Computed values

amorphous HfO$_{2}$ at zero adsorbate coverage, etch step CH3Cl(g) → CH3 (on 1 O) + Cl (on 1 Hf) (CH3Cl breaking its C-Cl bond), simulation cell with a 1.19 nm² cross-section parallel to the surface; rev-vdW-DF2//r2SCAN+rVV10 (remark: not checked against measurements; one patch of a glass that a learned potential made); activation barrier (from the adsorbed state): 1.29 eV; transition-state energy (relative to the separated reactants): 0.36 eV; reverse barrier: 1.87 eV
methylated a-SiO$_{2}$ representing SiOCH, with surface densities of 2.8 nm⁻² for Si-CH$_{3}$ and 1.4 nm⁻² for OH, reaction O-H* + SiMe2Cl2 → O-SiMe2Cl* + HCl (SiMe2Cl2 = dichlorodimethylsilane), cell footprint 1.45 nm²; optB88-vdW//r2SCAN+rVV10 (remark: r2SCAN+rVV10 missed its lab check on barriers; one patch of a glass that a learned potential made; the slab may have a lower form); activation barrier (from the adsorbed state): 1.14 eV; transition-state energy (relative to the separated reactants): 0.37 eV